Formula, Case, Theory, Remark, "Log10 of the lowest-barrier hop's rate per second (charge +1, the proton moves to another O, at 100 °C)", "Log10 of the lowest-barrier hop's rate per second (charge +1, the proton moves to another O, at 250 °C)"
interstitial H in amorphous In-Sn-Zn oxide (In:Sn:Zn = 4:1:1), mean over sites, HSE06 + transition-state theory with r2SCAN prefactors, a learned potential made the glass; not checked against measurements, 6.4, 8.2